Au₅BiPd₆ (space group Immm, no. 71); r²SCAN; absorptive part ε_2 of the interband dielectric function averaged from 800 to 2500 nm: 44
K3Sc2AlSe6 (space group C2/m); r2SCAN+rVV10; energy separation ΔE to the next valence band: 0.00 eV
BiHfO₆Sn (space group P4₂nm, no. 102); r²SCAN; optical dielectric constant (real part, 633 nm): 5.5; optical dielectric constant (imaginary part, 633 nm): 2.1
LaAg6Zn2 (space group P4/mmm); r²SCAN; interband contribution to ε_2 at 0.5 eV: 104; interband contribution to ε_2 at 0.75 eV: 94; interband contribution to ε_2 at 1 eV: 57; interband contribution to ε_2 at 1.25 eV: 40; interband contribution to ε_2 at 1.5 eV: 21; interband contribution to ε_2 at 2 eV: 10